Calculations on the reaction Ru(dmbd)* → Ru* + dmbd* on Ru(10-15) (dmbd: 2,3-dimethylbutadiene) with r2SCAN+rVV10//rev-vdW-DF2 (remark: the same calculation in rev-vdW-DF2 missed its lab check) yield a transition-state energy relative to the adsorbed reactant of 0.43 eV. With rev-vdW-DF2, we obtain for the reaction AlH(CH3)2Cl* → Al(CH3)2Cl* + H* on Al/Sc-terminated Al3Sc(111) (remark: this method missed its lab check) a transition-state energy relative to the adsorbed reactant of 0.10 eV. With r2SCAN+rVV10//rev-vdW-DF2, we obtain for the dissociation step *MoO₂(C₂H₄)I → *MoO₂I + *C₂H₄ on the (110) facet of Mo (remark: the same calculation in rev-vdW-DF2 missed its lab check) a transition-state energy relative to the adsorbed reactant of 0.70 eV. Calculations on the reaction Rh(acac)(CO)2* → Rh(acac)(CO)* + CO* on Rh(111) precovered with 5.1 H per nm² (1.57 nm² cell, acac: acetylacetonate) with r2SCAN+rVV10//rev-vdW-DF2 (remark: the same calculation in rev-vdW-DF2 missed its lab check on clean surfaces' barriers; the slab's lower magnetic state isn't used) yield a transition-state energy relative to the adsorbed reactant of 0.29 eV, an E_a,app (from the gas-phase reactant) of -3.53 eV and a coverage-induced shift of the transition-state energy from its clean-surface value, both relative to the gas phase of 0.18 eV. With RPBE//rev-vdW-DF2, we obtain for the dissociation of adsorbed CCHCH₂CCCH₂CH₂CHO into adsorbed CCHCH₂CCCH₂CH₂CO and H on Ir(211) a transition-state energy relative to the adsorbed reactant of 0.47 eV. With optB88-vdW//rev-vdW-DF2, we obtain for dissociation of adsorbed NH₃ into NH₂* and H* on Al-terminated RuAl(100) (remark: the same calculation in rev-vdW-DF2 missed its lab check) a transition-state energy relative to the adsorbed reactant of 1.03 eV and an E_a,app (from the gas-phase reactant) of 0.12 eV. Calculations on cleavage of hydrogen from surface-bound H₂O, with OH and H both staying adsorbed, on tetragonal WSi₂(112) terminated by silicon with optB88-vdW//rev-vdW-DF2 (remark: the same calculation in rev-vdW-DF2 missed its lab check) yield a transition-state energy relative to the adsorbed reactant of 0.39 eV and an E_a,app (from the gas-phase reactant) of -0.04 eV. With rev-vdW-DF2, we obtain for dissociation of adsorbed SiH₂CH₃ into SiHCH₃* and H* on Si-terminated CoSi₂(111) (remark: this method missed its lab check) a transition-state energy relative to the adsorbed reactant of 0.13 eV. With r2SCAN+rVV10//rev-vdW-DF2, we obtain for the dissociation of adsorbed CHNH₂ into adsorbed NH₂ and CH on Si-terminated hexagonal MoSi₂(101̄1) (remark: the same calculation in rev-vdW-DF2 missed its lab check) a transition-state energy relative to the adsorbed reactant of 0.75 eV. With RPBE//rev-vdW-DF2, we obtain for the reaction Ti(CH3CH(CH2)O)(CH3CH(CH3)O)* → Ti(CH3CH(CH3)O)* + CH3CH(CH2)O* on Si/Ti-terminated C54-TiSi2(131) (axes a < b < c) (remark: the barrier may be too low, as DFT didn't follow the whole path) a transition-state energy relative to the adsorbed reactant of 1.64 eV. With rev-vdW-DF2, we obtain for the reaction CO2* → CO* + O* on Ni/Si-terminated NiSi(111) (remark: this method missed its lab check) a transition-state energy relative to the adsorbed reactant of 0.54 eV and an E_a,app (from the gas-phase reactant) of -0.35 eV. Calculations on the reaction SiCl3OH* → SiCl3* + OH* on Si-terminated Mo3Si(110) with optB88-vdW//rev-vdW-DF2 (remark: the same calculation in rev-vdW-DF2 missed its lab check; the barrier may be too low, as DFT didn't follow the whole path; DFT didn't follow the whole path) yield a transition-state energy relative to the adsorbed reactant of 0.30 eV and an E_a,app (from the gas-phase reactant) of -0.38 eV.